| Crystal | Space group | Functional | Elastic Debye temperature [K] |
|---|---|---|---|
| Ba2 O5 Y2 | C2/m | r2SCAN | 361.0 |